1. Si, (Bi<sub>Si</sub>–C<sub>Si</sub>) defect complex, charge 0, spin 1/2, about C3v symmetry, nucleus: Si with 4 Si at 2.35 to 2.36 Å, 9.35 Å from the atom with the most spin, mean of 3 alike: DD-PBE0 on HSE06 geometries (remark: rough, as it's sensitive to the k-mesh; the isotropic part lacks core polarization) Fermi-contact hyperfine coupling a for silicon-29 -12.3 MHz, anisotropic ²⁹Si hyperfine constant b (A∥ = a + 2b) -0.13 MHz